Formula  Space group  Theory  Wavenumber of the lowest-lying optical phonon at the Brillouin zone centre (negative if imaginary) [cm^-1]
Bi1 Li3 Se3  No. 161  PET-MAD-S 1.6+D3(BJ) (machine-learned potential)  49.36